Calculated properties

crystal & space group & functional & calculated band gap [eV] \\
\hline
potassium lithium titanium phosphide K$_{2}$LiTiP$_{2}$ & No. 72 & HSE06 & 1.56 \\
CsRbCu$_{2}$ZrSe$_{4}$ & No. 3 & HSE06 & 2.64 \\